Simulation summary

When Ba$_3$SSe$_2$ [P-3m1] ((11-20) biaxial strain, ε = +2%) is calculated with PBEsol0, the calculated E$_g$ is 3.4 eV.
We ran DFT-HSE06 on Sr$_3$Ag$_2$Zn$_2$Sb$_4$ (strontium silver zinc antimonide) [P-3m1] and found that its calculated E$_g$ is 0.0 eV.
When Nb2MoSe6 [C2/m] is calculated with r2SCAN+SOC, the calculated E$_g$ is 0.0 eV.
When NiAuSn6 [R-3] is calculated with PBEsol+SOC, the calculated E$_g$ is 0.0 eV.
We ran optB88-vdW on LaAsO4 [I41/amd] and found that its calculated E$_g$ is 4.2 eV.
When SrTiP2O8 [C2/c] is calculated with DFT-HSE06, the calculated E$_g$ is 4.5 eV. Experimentally, SrTiP2O8 (phase not stated) has an optical gap of 3.6 eV (UV absorption edge, UV-Vis absorption).
When C4MnNS5 [C2/c] (at 4 GPa) is calculated with r2SCAN+rVV10, the calculated E$_g$ is 1.1 eV.
We ran HSE06+D3(BJ) on Hf2TaSe4Te2 [C2/m] (+2.25% shear strain between [010] and [001]) and found that its calculated E$_g$ is 0.0 eV.
When intermetallic Ti$_4$Mo [I4/m] (uniaxial strain ∥ [100]: +1.5%) is calculated with DFT-r2SCAN, the calculated E$_g$ is 0.0 eV.
When Nb4Ir3Pt [P2/m] (at 5 GPa) is calculated with DFT-PBEsol, the calculated E$_g$ is 0.0 eV.
When intermetallic MoCo$_4$Pt [F-43m] ((001) biaxial strain, ε = +3%) is calculated with DFT-r2SCAN (remark: doubtful), the calculated E$_g$ is 0.0 eV.
When FO$_2$RbSe [P2$_1$/m] is calculated with DFT-PBEsol, the calculated E$_g$ is 3.3 eV.